Simulation summary

Calculations on the (111) surface of vacancy-ordered double perovskite Rb2SnBr6 [Fm-3m] (12.3 Å film) with r²SCAN yield an ionization potential of 6.6 eV.

With GGA-PBE, we obtain for Ag3NbS4 [P-43m] a hole mass (harmonic mean over directions) of 0.793 m_e, a shear modulus (Hill average) of 12.18 GPa, a Young's modulus (Hill average) of 31.14 GPa, an elastic constant C11 of 52.82 GPa, an elastic constant C12 of 8.71 GPa and an elastic constant C44 of 8.00 GPa.